crystal & symmetry & case & functional & remark & result \\
\hline
In$_{2}$B$_{2}$PSb$_{3}$ & #156 & - & PET-OMAD-S (machine-learned potential) & without LO-TO splitting & highest phonon wavenumber at q = 0 (without LO–TO splitting) 646 cm^-1 \\
SnGeO$_{4}$ & #30 & - & LAK & doubtful: it includes the strain energy of another functional's geometry & ΔE$_{f}$ -1.89 eV atom⁻¹ \\
CaPbZr$_{2}$O$_{6}$ (calcium lead zirconium oxide) & #25 & - & GGA-PBE & - & ΔE$_{f}$ -2.81 eV atom⁻¹ \\
ZnCdW$_{2}$O$_{8}$ (zinc cadmium tungsten oxide) & #3 & -1.6% uniaxial strain along [100] & r²SCAN & - & maximum distance from W to its first-shell neighbors 2.102 Å; average Poisson strain 0.563 % \\
TaW3Mo2 & Cm & -2% uniaxial strain along [010] & r²SCAN & - & computed band gap E$_{g}$ 0.00 eV \\
Ni$_{2}$Ge$_{3}$ (nickel germanide) & #164 & - & WC & doubtful: it relaxed to a cell whose proportions differ from the given one's by over 8% & density of states N(E) averaged over approximately E$_{F}$ ± 0.2 eV 0.525 states/eV per atom \\
VSeTe & - & nanosheet, +1% uniaxial strain along a shortest lattice vector & GGA-PBE & doubtful: the gap is so narrow that the bands may be inverted & effective mass of electrons 0.51 mₑ \\
TaW$_{2}$Mo$_{2}$C$_{5}$ (tantalum tungsten molybdenum carbide) & #156 & at 1.5 GPa & PW91 & - & density of states N(E) averaged over approximately E$_{F}$ ± 0.2 eV 0.285 states/eV per atom \\
CdZn2S2Se & P3m1 & +1.2% biaxial strain in the (0001) plane & mBJ & - & effective mass of electrons 0.24 mₑ \\
CsRbMnF$_{6}$ (cesium rubidium manganese fluoride) & #216 & - & PBEsol+U & - & maximum site-projected spin moment 2.522 Bohr magnetons \\
Sn5Ge3O8 & P4mm & P4mm order with 17% unlike pairs & rVV10 & - & volume per atom 17.4 Å³ per atom \\
ScSbSTe$_{2}$ & #160 & - & PBE+D3(BJ) & - & ΔE$_{f}$ -0.83 eV atom⁻¹ \\